According to DFT-PBEsol, SnPtS4 [P-3m1] has an electron band mass of 0.41 m_e.
At the DFT (r2SCAN) level, Al4As4BiIn2P [P3m1] (at 1.5 GPa) shows a volume change of -2.279 %.
At the DFT-PBE level, EuNaZn2 [P4/mmm] (remark: not the ground state) shows a V/N of 25 Å3/atom.
At the HSE06@PBE level, GeO6Sn5 [Cm] shows a calculated VBM–CBM gap of 1.1 eV.